First-principles data

Calculations on the gas-phase protolysis MnCp2 + CH3CH2OH → Mn(CH3CH2O)Cp + CpH with ωB97X-D3(BJ) (remark: a ground state's spin is unsure) yield an activation entropy at 298 K and 1 bar (from separated reactants, sextet path) of -167.9 J/(mol K) and a zero-point contribution to the activation enthalpy (from separated reactants, sextet path) of -9.0 kJ/mol.